According to r2SCAN on HSE06 geometries, the titanium-hydrogen pair ($\mathrm{Ti_{Si}}$–$\mathrm{H_{i}}$) in 4H-silicon carbide (4H polytype, charge 0, spin 1/2, on the quasi-cubic site of Si, about Cs symmetry, nucleus: Ti with 1 H at 1.78 Å and 5 C at 1.98 to 2.55 Å, part of the defect and with the most spin) (remark: this charge is never the stable one) has a spin density integrated over the atom's Voronoi cell of 0.704 electrons. According to r2SCAN on HSE06 geometries, the aluminum-fluorine pair (AlSn–FO) in cassiterite (tin dioxide) (charge +1, spin 1/2, about Cs symmetry, nucleus: F with 2 Sn at 2.18 to 2.19 Å and 1 Al at 2.21 Å, part of the defect, 2.98 Å from the atom with the most spin) has a spin density integrated over the atom's Voronoi cell of -0.001 electrons. At the DD-PBE0 on HSE06 geometries level, the bismuth-vacancy pair (BiSi–VSi) in c-silicon (charge +1, spin 1, about Cs symmetry, nucleus: Si with 4 Si at 2.35 to 2.36 Å, 5.89 Å from the atom with the most spin, mean of 2 alike) (remark: the ground state is unsure) shows a spin density integrated over the atom's Voronoi cell of 0.015 electrons. According to r2SCAN on HSE06 geometries, the gallium-vacancy pair (GaGe–VGe) in diamond-cubic germanium (at the measured lattice, charge 0, spin 1/2, about Cs symmetry, nucleus: Ge with 4 Ge at 2.45 to 2.48 Å, 5.91 Å from the atom with the most spin, mean of 2 alike) (remark: sensitive to the k-mesh) has a spin density integrated over the atom's Voronoi cell of 0.028 electrons. According to DD-PBE0 on HSE06 geometries, Cu on La's site in hexagonal La2O3 [P-3m1] (charge +2, spin 1, about C1 symmetry, nucleus: La with 7 O at 2.33 to 2.77 Å, 2.75 Å from the atom with the most spin) (remark: a lower, rearranged state exists) has a spin density integrated over the atom's Voronoi cell of -0.010 electrons. At the hybrid DFT (HSE06) level, aluminum on the yttrium site (AlY) in cubic yttrium oxide (charge -1, spin 1/2, on the Y site with 6 O at a mean 2.28 Å, about C1 symmetry, nucleus: Y with 6 O at 2.22 to 2.38 Å, 3.83 Å from the atom with the most spin) shows a spin density integrated over the atom's Voronoi cell of 0.097 electrons, a s contribution to the site's PAW-sphere spin magnetisation of 0.004 electrons, a PAW-sphere p spin population of the atom of 0.014 electrons, a d-orbital spin population in the atom's PAW sphere of 0.044 electrons and a f-electron spin density integrated over the atomic PAW sphere of 0.004 electrons. At the r2SCAN on HSE06 geometries level, the gallium-hydrogen pair ($\mathrm{Ga_{As}}$–$\mathrm{H_{i}}$) in zinc-blende gallium arsenide [F$\bar{4}$3m] (charge 0, spin 1/2, about Cs symmetry, nucleus: Ga with 1 H at 1.69 Å and 3 Ga at 2.37 to 2.57 Å, part of the defect and with the most spin) shows a spin density integrated over the atom's Voronoi cell of 0.205 electrons. According to PBEsol on HSE06 geometries, yttrium on the zirconium site (YZr) in ordered Hf$_{0.5}$Zr$_{0.5}$O$_2$ [Pc] (polar orthorhombic phase, Hf and Zr in alternate (001) planes, charge +1, spin 1, about C1 symmetry, nucleus: Y with 8 O at 2.14 to 3.04 Å, part of the defect, 2.38 Å from the atom with the most spin) (remark: a lower, rearranged state exists) has a spin density integrated over the atom's Voronoi cell of -0.004 electrons. According to r2SCAN on HSE06 geometries, an interstitial silver atom ($\mathrm{Ag_{i}}$) in baddeleyite-type hafnium oxide (charge 0, spin 1/2, about C1 symmetry, nucleus: Hf with 7 O at 2.09 to 2.32 Å and 1 Ag at 2.57 Å, 2.57 Å from the atom with the most spin) (remark: this charge is never the stable one) has a spin density integrated over the atom's Voronoi cell of 0.133 electrons. According to DD-PBE0 on HSE06 geometries, the gallium-hafnium pair (GaZr–HfZr) in monoclinic zirconia (charge 0, spin 1/2, about C1 symmetry, nucleus: Zr with 7 O at 2.03 to 2.28 Å, 2.28 Å from the atom with the most spin) (remark: a lower, rearranged state exists) has a spin density integrated over the atom's Voronoi cell of -0.011 electrons. According to DD-PBE0 on HSE06 geometries, the vacancy-hydrogen pair ($\mathrm{V_{Al}}$–$\mathrm{H_{i}}$) in theta-alumina (charge -1, spin 1/2, on the Al site with 4 O at a mean 1.77 Å, about Cs symmetry, nucleus: Al with 4 O at 1.73 to 1.79 Å, 3.19 Å from the atom with the most spin) has a spin density integrated over the atom's Voronoi cell of -0.001 electrons. According to hybrid DFT (HSE06), iridium on the germanium site (IrGe) in argutite (germanium dioxide) (charge 0, spin 1/2, about D2h symmetry, nucleus: Ir with 6 O at 1.94 to 1.97 Å, part of the defect and with the most spin) has a spin density integrated over the atom's Voronoi cell of 0.693 electrons, a s contribution to the site's PAW-sphere spin magnetisation of 0.044 electrons, a PAW-sphere p spin population of the atom of 0.004 electrons and a d-orbital spin population in the atom's PAW sphere of 0.697 electrons. According to r2SCAN on HSE06 geometries, Ir on Si's site in alpha-quartz SiO2 [P3221] (charge -2, spin 1/2, about C1 symmetry, nucleus: Si with 4 O at 1.58 to 1.65 Å, 2.96 Å from the atom with the most spin) has a spin density integrated over the atom's Voronoi cell of -0.002 electrons. At the DD-PBE0 on HSE06 geometries level, the carbon-zirconium pair (CN–ZrAl) in w-aluminum nitride (charge -1, spin 1/2, about Cs symmetry, nucleus: C with 3 Al at 1.89 to 1.91 Å and 1 Zr at 2.14 Å, part of the defect, 2.14 Å from the atom with the most spin) shows a spin density integrated over the atom's Voronoi cell of 0.025 electrons. At the hybrid DFT (HSE06) level, gold on the titanium site (AuTi) in antiferrodistortive strontium titanate (charge -2, spin 1/2, about C1 symmetry, nucleus: Ti with 6 O at 1.84 to 2.07 Å, 3.87 Å from the atom with the most spin) (remark: this charge is never the stable one; some of the distortion may be the host's own) shows a spin density integrated over the atom's Voronoi cell of 0.027 electrons, a s contribution to the site's PAW-sphere spin magnetisation of 0.002 electrons, a PAW-sphere p spin population of the atom of 0.004 electrons and a d-orbital spin population in the atom's PAW sphere of 0.028 electrons. At the r2SCAN on HSE06 geometries level, the copper-lithium pair (CuZn–LiZn) in wurtzite zinc oxide (charge -1, spin 1/2, about Cs symmetry, nucleus: O with 3 Zn at 1.95 to 1.96 Å and 1 Cu at 2.00 Å, 2.0 Å from the atom with the most spin) shows a spin density integrated over the atom's Voronoi cell of 0.026 electrons. At the r2SCAN on HSE06 geometries level, the nitrogen-silicon pair (NC–SiC) in cubic diamond (carbon) (charge 0, spin 1/2, about Cs symmetry, nucleus: C with 4 C at 1.48 to 1.55 Å, 1.48 Å from the atom with the most spin, mean of 2 alike) shows a spin density integrated over the atom's Voronoi cell of -0.006 electrons.